DFT results

Al2 Cu2 Ni1 (R3m), neutral Al vacancy defect (next to 6 Al and 6 Cu), cell size N_atoms = 35 by DFT (PBEsol) → electronic DOS in a window of about ±0.4 eV centered on the Fermi energy 0.475 states/eV per atom
CrPt2Al (P4/mmm), neutral Cr-on-Al antisite, 32-atom cell by DFT (r2SCAN) (remark: doubtful: the run may have ended in a false, metastable or unconverged electronic or spin state) → electronic DOS in a window of about ±0.4 eV centered on the Fermi energy 0.549 states/eV per atom, spin polarisation near the Fermi level 49.29 %, total magnetic moment per cell 34.2 μB
Ir1 Rh2 Zn1 (I4̄m2), neutral antisite Ir on the Rh sublattice (site 1 of 2), cell size N_atoms = 32 by DFT (r2SCAN) → electronic DOS in a window of about ±0.4 eV centered on the Fermi energy 0.730 states/eV per atom
Co1 Rh7 (Fm3̄m), substitutional Fe on the Co site, site fraction 1/4 by r2SCAN+rVV10 (remark: not the ground state) → electronic DOS in a window of about ±0.4 eV centered on the Fermi energy 1.087 states/eV per atom, spin polarisation near the Fermi level -3.48 %, total magnetic moment per cell 17.09 μB, maximum spin magnetic moment on a single atom 3.511 μB
Cr3Si-type Nb₃Rh, substitutional W on the Nb site, W doping level: 16.7% by TM → electronic DOS in a window of about ±0.4 eV centered on the Fermi energy 0.971 states/eV per atom
TiMo (Pmmn), neutral Ti-on-Mo antisite (8-fold site), 32-atom cell by hybrid DFT (HSE06) → electronic DOS in a window of about ±0.4 eV centered on the Fermi energy 0.727 states/eV per atom
Ag12 In1 Sn2 (I4/m) by DFT (r2SCAN) → electronic DOS in a window of about ±0.4 eV centered on the Fermi energy 0.258 states/eV per atom, excess enthalpy over a mechanical mixture of I4/m Ag₄In and I4/m Ag₄Sn -1.603 meV atom⁻¹
damiaoite (PtIn₂), substitutional Ta on the In site, Ta doping level: 12.5% by DFT (PBEsol) (remark: doubtful: the k-mesh, or the interpolation on it, may be too coarse) → electronic DOS in a window of about ±0.4 eV centered on the Fermi energy 0.403 states/eV per atom
rutile iridium oxide, substitutional Zn on the Ir site, site fraction 1/8 by r2SCAN+rVV10 → electronic DOS in a window of about ±0.4 eV centered on the Fermi energy 0.469 states/eV per atom
Ca2 In1 Ir2 Sn3 (Cm) by DFT (PBEsol) → electronic DOS in a window of about ±0.4 eV centered on the Fermi energy 0.408 states/eV per atom
potassium nitride (K₃N) (P6₃/mcm) by vdW-DF2 → electronic DOS in a window of about ±0.4 eV centered on the Fermi energy 0.866 states/eV per atom
YIrAl4Si2 (P4/mmm) by DFT-LDA → electronic DOS in a window of about ±0.4 eV centered on the Fermi energy 0.320 states/eV per atom